Simulation summary

According to DFT-r2SCAN, tetragonal Ag₁₂GaZn₃ (P4/mmm, #123) has a DOS near E_F (about ±0.4 eV) of 0.275 states/eV per atom.
According to BEEF-vdW, bismuth at the antimony position (BiSb) in famatinite Cu₃S₄Sb (1/4 substitution) has a DOS near E_F (about ±0.4 eV) of 0.471 states/eV per atom.
According to WC, rhombohedral CoFe₆Ge (R-3m, #166) has a DOS near E_F (about ±0.4 eV) of 0.825 states/eV per atom, a spin polarization P close to the Fermi level of -25.97 % and a largest on-site spin moment of 2.416 Bohr magnetons.
At the DFT-PBEsol level, orthorhombic Ni₅V₃ (Pbam, #55) shows a DOS near E_F (about ±0.4 eV) of 1.042 states/eV per atom.
According to MS1, calcium at the strontium position (CaSr) in tetragonal Sb₂SrZn (P4/nmm, #129) (1/8 substitution) (remark: doubtful) has a DOS near E_F (about ±0.4 eV) of 0.175 states/eV per atom.
At the rev-vdW-DF2 level, trigonal C₂HfNTi₂ (P3m1, #156) shows a DOS near E_F (about ±0.4 eV) of 0.222 states/eV per atom.
According to DFT-PBEsol, orthorhombic AlAsGa₂P₂ (Fmmm, #69) has a DOS near E_F (about ±0.4 eV) of 0.432 states/eV per atom.
At the DFT-HSE06 level, neutral antisite silicon on the platinum sublattice (SiPt) (7-fold site) in monoclinic Pt₃Si₄Zr₂ (P2₁/c, #14) (36 atoms/cell) shows a DOS near E_F (about ±0.4 eV) of 0.258 states/eV per atom.
At the DFT-r2SCAN level, lead at the magnesium position (PbMg) in rhombohedral AuBa₂Mg (R3m, #160) (1/7 substitution) shows a DOS near E_F (about ±0.4 eV) of 0.897 states/eV per atom.
At the DFT-HSE06 level, Ta3Co4Ge2Si2 (Immm) shows a DOS near E_F (about ±0.4 eV) of 0.299 states/eV per atom.
According to r2SCAN+SOC, hafnium at the niobium position (HfNb) in hexagonal CNb₂Si (P6₃/mmc, #194) (1/16 substitution) has a DOS near E_F (about ±0.4 eV) of 0.358 states/eV per atom.
At the optB88-vdW level, a neutral missing palladium atom (VPd) in cubic GaPdY₂ (Fm-3m, #225) (32 atoms/cell) shows a DOS near E_F (about ±0.4 eV) of 0.705 states/eV per atom.
At the DFT-PBEsol level, Mo substituting for Ta in TaPt6Ga (P4/mmm) (1 in 4) shows a DOS near E_F (about ±0.4 eV) of 0.485 states/eV per atom, a spin polarization P close to the Fermi level of 10.05 %, a net magnetic moment of the simulation cell (spin only) of 1.094 Bohr magnetons and a largest on-site spin moment of 0.663 Bohr magnetons.
According to rMS-RPBEl, tetragonal Pt₅SbSi (P4/mmm, #123) has a DOS near E_F (about ±0.4 eV) of 0.444 states/eV per atom.
At the r2SCAN+D3(BJ) level, Mo5Si3 (C2/c) shows a DOS near E_F (about ±0.4 eV) of 0.596 states/eV per atom.
At the r2SCAN+rVV10 level, triclinic Mo₃S₅Se₅Ta₂ (P1, #1) shows a DOS near E_F (about ±0.4 eV) of 0.365 states/eV per atom.
At the DFT-PBEsol level, hexagonal HfLa₃Sb₅ (P6₃/mcm, #193) shows a DOS near E_F (about ±0.4 eV) of 0.314 states/eV per atom.
At the DFT-r2SCAN level, orthorhombic AsBi₂In₆Ti₁₅ (Fmmm, #69) shows a DOS near E_F (about ±0.4 eV) of 0.823 states/eV per atom and a formation energy referenced to the I4/mmm phases of Ti₅In₂Bi and Ti₅In₂As of 6.127 meV/atom.
According to vdW-DF3-opt1, tetragonal AsCaNi₄P₂ (P4/mmm, #123) has a DOS near E_F (about ±0.4 eV) of 0.638 states/eV per atom.
At the DFT-PBEsol level, trigonal Al₃MnSc₃Si₂ (P31m, #157) (remark: not the ground state) shows a DOS near E_F (about ±0.4 eV) of 0.528 states/eV per atom, a spin polarization P close to the Fermi level of -45.61 % and a largest on-site spin moment of 1.633 Bohr magnetons.
At the DFT-HSE06 level, antimony at the arsenic position (SbAs) in orthorhombic AsCu₃Te₄ (Pmn2₁, #31) (1/4 substitution) shows a DOS near E_F (about ±0.4 eV) of 0.129 states/eV per atom.
At the r2SCAN+rVV10 level, neutral antisite zirconium on the aluminum sublattice (ZrAl) in trigonal Al₃CoNiPtZr₃ (P3, #143) (27 atoms/cell) shows a DOS near E_F (about ±0.4 eV) of 0.518 states/eV per atom.
At the SG4 level, trigonal Ag₈CuIn₃ (P3m1, #156) shows a DOS near E_F (about ±0.4 eV) of 0.294 states/eV per atom.
At the v2-sregTM level, a neutral missing aluminum atom (VAl) (site 4 of 4) in tetragonal AgAl₇ (P4/mmm, #123) (32 atoms/cell) shows a DOS near E_F (about ±0.4 eV) of 0.385 states/eV per atom.